Calculated properties

formula  case  theory  remark  reaction energy with each species adsorbed separately [eV]
reaction Si2H6* → 2 SiH3* on Si-terminated CoSi2(111) precovered with 3.6 CO per nm²  slab cell with a surface area of 1.12 nm²  r²SCAN+rVV10//rev-vdW-DF2  not checked against measurements  -1.18
reaction CCHCH2CC* + O* → CCHCHCC* + OH* on the Ru(0001) surface  -  rev-vdW-DF2  not checked against measurements  0.54